ωB97M-V//ωB97X-D3(BJ) predicts that gaseous GaMe2(O2CH) (name: (formato)dimethylgallium) has a Ga-centred 4p character of the orbital holding the additional electron in the structurally rearranged anion of 46 %, a Ga-centred 4s character of the orbital holding the additional electron in the structurally rearranged anion of 21 %, a C-centred 2p character of the orbital holding the additional electron in the structurally rearranged anion of 10 %, a H-centred 1s character of the orbital holding the additional electron in the structurally rearranged anion of 6 %, a residual weight of the rearranged anion's excess-electron orbital after projection onto the occupied free-atom shells of 9 % and a spatial extent (rms radius) of the excess-electron orbital in the anion at its rearranged geometry of 2.1 Å.